Computed values

| crystal | space group | system | functional | remark | result | observed |
|---|---|---|---|---|---|---|
| TiV2WSi2 | Pm | - | DFT-PBEsol | - | θ_D from elastic constants 395.7 K | - |
| Al3Ni | Pnma | Fe replacing Al (3-fold site), 4.17% Fe | DFT-HSE06 | - | DOS near E_F (about ±0.4 eV) 0.256 states/eV per atom; degree of spin polarisation around E_F -0.63 %; net magnetic moment of the simulation cell (spin only) 2.835 Bohr magnetons; maximum atom-resolved spin moment 2.899 Bohr magnetons | - |
| Cu2CdGeSe2Te2 | P1 | - | DFT-r2SCAN | - | volume 25.8 Å³ per atom | - |
| Ni3CoY2As4 | C222 | Sb replacing As (site 3 of 3), 1 in 12 | DFT-HSE06 | - | DOS near E_F (about ±0.4 eV) 0.247 states/eV per atom; degree of spin polarisation around E_F 8.72 %; net magnetic moment of the simulation cell (spin only) 4.357 Bohr magnetons; maximum atom-resolved spin moment 1.793 Bohr magnetons | - |
| RhCoNb2 | C2/m | - | r²SCAN+rVV10 | - | calculated energy band gap 0.00 eV | - |
| Mg2Ca6O | Fm-3m | N replacing O, 1 in 4 | DFT-HSE06 | - | DOS near E_F (about ±0.4 eV) 0.595 states/eV per atom | - |
| TaW2Mo | Imm2 | - | DFT-HSE06 | - | calculated energy band gap 0.00 eV | - |
| Pt2Y3Si3 | Cmcm | - | optPBE-vdW | doubtful: it includes the strain energy of another functional's geometry | formation energy per atom -1.10 eV per atom | - |
| Ag4Pd4Ca3Sr | Pmm2 | - | PET-OMat-S (machine-learned potential) | - | Hill shear modulus 27.49 GPa; isotropic Young's modulus in the Voigt–Reuss–Hill (VRH) scheme 73.01 GPa; maximum phonon frequency at Γ (simulation cell) 207.1 cm^-1; ΔE_mix vs. Imma CaPdAg and Imma SrPdAg 1.856 meV/atom; polycrystalline Poisson's ratio ν (Hill average) 0.328; longitudinal acoustic velocity (polycrystalline average) 3.930 km s⁻¹ | - |
| Hf2Zr3N4 | P-3m1 | (10-10) surface, 8.3 Å film | BEEF-vdW | - | workfunction 3.79 eV | - |
| Mo2TiGe6 | C222 | - | r²SCAN+SOC | - | DOS near E_F (about ±0.4 eV) 0.372 states/eV per atom | - |
| RbSb | P212121 | (001) face, 6.4 Å film | TM | - | calculated minimum direct band gap 1.065 eV | bulk RbSb (P212121): band gap = 0.88 eV |
| Ag2Pt5Mg | I4/mmm | (100) face, 9.8 Å film | vdW-DF3-opt1 | - | DOS near E_F (about ±0.2 eV) 0.760 states/eV per atom | - |
| NbTi2CN2 | I4/mmm | neutral interstitial C, 30-atom cell, from the pure elements | rev-vdW-DF2 | doubtful: it includes the strain energy of another functional's geometry | ΔE_f 5.02 eV | - |
| Cu5Ni | Amm2 | (010) face, 3.8 Å film | DFT-PBEsol | - | surface energy 2.06 J m⁻² | - |
| Ir2Si | Pnma | Mn replacing Si, 1 in 8 | DFT-r2SCAN | - | DOS near E_F (about ±0.4 eV) 0.483 states/eV per atom; degree of spin polarisation around E_F 11.90 %; net magnetic moment of the simulation cell (spin only) 3.643 Bohr magnetons; maximum atom-resolved spin moment 3.467 Bohr magnetons | - |
| TeS2 | C2 | nanosheet, 4 layers | DFT (LDA) | - | effective mass of electrons 1.03 m₀ | - |
| InZrSeS | R3m | - | DFT (LDA) | - | DOS near E_F (about ±0.4 eV) 0.425 states/eV per atom | - |
| Sr2CsSbO5 | Immm | - | G0W0+BSE | - | electron–hole binding energy of the lowest direct excitonic state 0.839 eV; optical reflectivity at a wavelength of 589 nm 9.648 %; refractive index at 589 nm 1.901 | - |
| Sc4Pd2AuAg | R-3m | neutral Pd-on-Au antisite, 32-atom cell | DFT-PBEsol | - | DOS near E_F (about ±0.4 eV) 0.822 states/eV per atom | - |
| Sr2SbSnAs | P-1 | neutral Sr-on-Sb antisite, 30-atom cell, from the pure elements | optB88-vdW | doubtful: it includes the strain energy of another functional's geometry | ΔE_f 0.94 eV | - |
| MgNi3 | P63/mmc | (10-10) surface, 8.9 Å film | DFT (LDA) | - | workfunction 4.15 eV | - |
| Hg5Zn2Te7 | F222 | Al substituting for Hg (site 1 of 3), 1 in 10 | DFT-r2SCAN | - | unit cell dimension a 6.429 angstrom; lattice constant b 6.428 angstrom; unit cell dimension c 45.23 angstrom; average bond length at the dopant site (4 nearest neighbors) 2.652 angstrom; change in average atomic volume -0.210 % | - |
| In2Ba3As2P2 | Cm | - | SevenNet-0 (machine-learned potential) | - | Hill shear modulus 10.52 GPa; isotropic Young's modulus in the Voigt–Reuss–Hill (VRH) scheme 28.16 GPa; maximum phonon frequency at Γ (simulation cell) 266.5 cm^-1; ΔE_mix vs. C2/m Ba3In2As4 and C2/m Ba3In2P4 2.304 meV/atom; polycrystalline Poisson's ratio ν (Hill average) 0.339; longitudinal acoustic velocity (polycrystalline average) 2.938 km s⁻¹ | - |